First-principles data

| formula | symmetry | system | method | remark | result |
|---|---|---|---|---|---|
| MnCu2 | Pnma, No. 62 | - | BEEF-vdW | - | density of states within about 0.4 eV of the Fermi level 0.650 states/eV per atom; largest spin moment on one atom 3.158 μB |
| CoPd4In3 | P2/m, No. 10 | biaxially strained by +1.6% in the (001) plane, cell otherwise fixed | HSE06 hybrid DFT | - | density of states within about 0.4 eV of the Fermi level 0.276 states/eV per atom; largest spin moment on one atom 2.002 μB |
| AgAuAl | Fmm2 | - | r2SCAN meta-GGA | - | density of states within about 0.4 eV of the Fermi level 0.232 states/eV per atom |
| PuIn2 | Cmmm, No. 65 | biaxial ε∥ = +1.5%, (100) plane | TASK | not the ground state | density of states within about 0.4 eV of the Fermi level 1.445 states/eV per atom; largest spin moment on one atom 5.625 μB |
| Y5O7 | C2/m | +4.5% uniaxial strain along [010] | HSE06 hybrid DFT | - | density of states within about 0.4 eV of the Fermi level 0.129 states/eV per atom; energy relative to the unstrained cell 20.13 meV/atom; uniaxial stress, positive in tension 10.34 GPa |
| Ta8Nb3 | C2/m, No. 12 | biaxial ε∥ = -3%, (001) plane | vdW-DF-cx | - | density of states within about 0.4 eV of the Fermi level 1.328 states/eV per atom |
| VSb3Se8 | R-3m | - | rev-vdW-DF2 | - | density of states within about 0.4 eV of the Fermi level 0.465 states/eV per atom; spin polarisation near the Fermi level 13.79 %; largest spin moment on one atom 1.001 μB |
| Ag4IrPtNi2Al8 | Fmm2, No. 42 | - | r2SCAN meta-GGA | - | density of states within about 0.4 eV of the Fermi level 0.286 states/eV per atom |
| HfZr3STe7 | P3m1, No. 156 | at 1.5 gigapascals | HSE06+D3(BJ) | - | density of states within about 0.4 eV of the Fermi level 0.182 states/eV per atom |
| Mo2InGaO8 | Imm2, No. 44 | [001]–[010] shear strain: +4.5% | DFT (PBEsol) | - | density of states within about 0.4 eV of the Fermi level 0.379 states/eV per atom; spin polarisation near the Fermi level 39.35 %; largest spin moment on one atom 0.547 μB; energy relative to the unstrained cell 7.421 meV/atom; shear stress 4.688 GPa |
| Ni4Sn3Sb | C2/m, No. 12 | - | DFT-LDA | - | density of states within about 0.4 eV of the Fermi level 0.494 states/eV per atom |
| CMn2 | C2/m, No. 12 | UUDD spin arrangement | MGGAC | - | density of states within about 0.4 eV of the Fermi level 0.514 states/eV per atom; largest spin moment on one atom 2.564 μB |
| CrPtNi6 | P4/mmm, No. 123 | - | DFT (PBEsol) | - | density of states within about 0.4 eV of the Fermi level 1.546 states/eV per atom; largest spin moment on one atom 1.280 μB |
| Ge3In2Te6 | R-3m | - | r2SCAN+rVV10 | - | density of states within about 0.4 eV of the Fermi level 0.241 states/eV per atom |
| Ru2Ir9Co | P4/mmm | -2.4% biaxial strain in the (001) plane | MS1 | - | density of states within about 0.4 eV of the Fermi level 0.849 states/eV per atom; spin polarisation near the Fermi level 2.43 % |
| VNiAs | Pnma, No. 62 | uniaxially strained by +1% along [100] | r2SCAN+SOC | - | density of states within about 0.4 eV of the Fermi level 0.633 states/eV per atom |
| NbRu3O8 | C2/m, No. 12 | at 5 gigapascals | r2SCAN meta-GGA | - | density of states within about 0.4 eV of the Fermi level 0.648 states/eV per atom |
| AgPSe | Pnma, No. 62 | biaxially strained by +1.6% in the (001) plane, cell otherwise fixed | DFT-LDA | - | density of states within about 0.4 eV of the Fermi level 0.160 states/eV per atom |
| Hf2TiIrO8 | C2/m, No. 12 | - | vdW-DF2 | - | density of states within about 0.4 eV of the Fermi level 0.323 states/eV per atom; spin polarisation near the Fermi level -36.53 %; largest spin moment on one atom 0.570 μB |
| W4Ge3Si5 | Cm, No. 8 | - | DFT (PBEsol) | - | density of states within about 0.4 eV of the Fermi level 0.174 states/eV per atom |
| Pb5Ge4Si7 | Pm, No. 6 | [010]–[001] shear strain: +5.4% | r2SCAN meta-GGA | - | density of states within about 0.4 eV of the Fermi level 0.205 states/eV per atom; energy relative to the unstrained cell 4.070 meV/atom; shear stress 0.912 GPa |
| Y2Ru3RhB4C2 | C222, No. 21 | constrained to the Y2Co3RhB4C2 lattice | DFT (PBEsol) | doubtful: the average over energy may be far from the value at the Fermi level itself, and can even change the other way | density of states within about 0.4 eV of the Fermi level 0.606 states/eV per atom |
| Y2CoIn8 | P4/mmm | - | rVV10 | - | density of states within about 0.4 eV of the Fermi level 0.441 states/eV per atom |
| Sn6Ge5Si | P3m1 | - | DFT (PBEsol) | - | density of states within about 0.4 eV of the Fermi level 0.190 states/eV per atom |